polar orthorhombic HfO2 (space group 29) with a cation-site Te fraction of 6.25%, stress-free, one quasi-random Hf30Te2O64 cell, lowest unconstrained path found for polarization reversal in 32 formula units | r2SCAN+rVV10 (remark: not checked against measurements) | ΔEsw (switching barrier): 55.9 meV per formula unit
elementary step CCHCHCHCHO* + O* → CCHCHCHCO* + OH* on Rh(211) | r2SCAN+rVV10//rev-vdW-DF2 (remark: the same calculation in rev-vdW-DF2 missed its lab check; the slab's lower magnetic state isn't used) | barrier height from the separately adsorbed reactants: 1.63 eV
MoCl4* + H* → MoCl3* + HCl* on Si-terminated tetragonal MoSi2(112) | rev-vdW-DF2 (remark: this method puts whole depositions too far uphill) | energy change of the surface reaction, each species adsorbed on its own: -0.37 eV
wurtzite BeO with Mg on 25% of the cation sites, stress-free, one quasi-random Be36Mg12O48 cell | r2SCAN+rVV10 (remark: not checked against measurements) | thickness-extensional coupling factor squared, k_t²: 6.4 %
hydroxylated monoclinic ZrO2(-111) with 4.5 bridging OH nm⁻², reaction [C5H13O2Si]* + Ru(tmm)(CO)3 → [C5H13O2Si]Ru(tmm)(CO)2* + CO (Ru(tmm)(CO)3 = tricarbonyl(trimethylenemethane)ruthenium) at a full inhibitor layer of trimethoxy(propyl)silane (bound by Si(nPr)(OMe)3 + H* → SiC5H13O2* + CH4O; 2.3 per nm²), less one molecule per cell,, 1.33 nm² cell | optB88-vdW//r2SCAN+rVV10 (remark: not checked against measurements; from a constrained structure, not a true saddle) | apparent activation energy relative to the separated reactants: 2.37 eV | ΔE‡ (from the adsorbed state): 3.60 eV
monoclinic Ga2O3, Ag interstitial defect, in the growth that favours it most, with chemical potentials relative to the elements of 0 eV for Ag | r2SCAN with HSE06 band edges (remark: a lower state may be missing; not checked against measurements) | defect formation energy at the valence band maximum (q = +2): 0.24 eV | defect formation energy at the valence band maximum (q = +1): 1.45 eV | defect formation energy with EF halfway between the VBM and CBM: 3.55 eV
orthorhombic Nb2B3 (#63), r2SCAN structure, axes c < a < b | PBEsol | mean Fermi velocity vF: 6.74 ×10⁵ m/s
RuAl(110)/Pca2_1-Hf0.5Zr0.5O2(001)/RuAl(110) heterostructure under short-circuit boundary conditions, 6 cation planes thick, ordered alloy, CsCl-type RuAl strained to fit the film, abrupt single-domain model, polarization counted from cubic fluorite | r2SCAN+rVV10 (remark: not checked against measurements; the film is so thin that its interfaces distort its middle) | Ez in the film (+z along the out-of-plane polarization): -0.8 MV/cm
hexagonal Ti5Si3 (#193), (10-10) facet, outer planes as cut: Ti2Si2/Ti2/Ti2/Si2 at depths of 0.0/1.6/2.2/2.5 Å | r2SCAN+rVV10//rev-vdW-DF2 (remark: not checked against measurements) | specific surface energy (at mid-range chemical potentials): 2.53 J/m2
gas-phase reaction Ge(tfac)2 → Ge(tfac) + tfac, tfac: trifluoroacetylacetonato | ωB97M(2)//PBE0-D3(BJ) (remark: not checked against measurements) | bond dissociation enthalpy at 298 K: 341.6 kJ mol⁻¹
gas-phase reaction BMe3(OH2) → BMe3 + H2O | ωB97M-V//PBE0-D3(BJ) (remark: this method missed its lab check) | bond dissociation enthalpy at 298 K: 7.9 kJ mol⁻¹ | ΔG (298 K, 1 bar): -36 kJ mol⁻¹ | ΔG (500 K, 1 bar): -63 kJ mol⁻¹ | ΔG (700 K, 1 bar): -90 kJ mol⁻¹
gaseous In(C5Me5)Me, name: methyl(pentamethylcyclopentadienyl)indium | PBE0-D3(BJ)//ωB97X-D3(BJ) (remark: not checked against measurements) | IE_v: 5.93 eV | IP_ad: 5.39 eV | electron affinity at the fixed neutral geometry: 0.84 eV
low-density amorphous structure of InGaZnO4 at 5.24 grams per cubic centimetre, O vacancy (charge +1; the missing O was bonded to 1 In, 1 Ga and 1 Zn; nearest metals Ga at 1.5 Å, Zn at 2.0 Å, In at 2.4 Å, Zn at 3.0 Å and In at 3.6 Å) | r²SCAN (remark: not checked against measurements; a learned potential made the glass; this form is never the stable one in HSE06) | square root of the second central moment of the full EPR spectrum due to In, Ga and H hyperfine interactions: 62.0 mT | standard deviation of the complete electron paramagnetic resonance line shape from hyperfine coupling to all indium, gallium and hydrogen nuclei but the single largest contributor: 14.6 mT | spin delocalization (participation ratio, fraction of the ~170-atom cell): 0.043
cleavage of hydrogen from surface-bound CH3CHC, with CH2CHC and H both staying adsorbed, on C54-TiSi2(111) terminated by silicon | optB88-vdW//rev-vdW-DF2 (remark: the same calculation in rev-vdW-DF2 missed its lab check) | activation energy from the adsorbed reactant: 1.34 eV
sphalerite-type CdTe | HSE06 (partly with r2SCAN force constants) + Boltzmann transport (3- and 4-phonon and isotope scattering) (remark: well above measurements, though those samples conduct poorly) | lattice contribution to the thermal conductivity at 200 K: 10.9 W/m·K | lattice contribution to the thermal conductivity at 300 K: 6.62 W/m·K | lattice contribution to the thermal conductivity at 400 K: 4.63 W/m·K | lattice contribution to the thermal conductivity at 600 K: 2.75 W/m·K [observed: thermal conductivity = 6.3 W/(m K) (cubic, 300 K)]
Zn substituting for Al at the Σ5 (210)[001] symmetric tilt grain boundary in L12 Al3Sc, one solute atom per 1.12 nm² | RPBE (remark: not checked against measurements) | solute segregation energy to the energetically preferred site from a substitutional site in bulk Al3Sc (negative if bound): -0.23 eV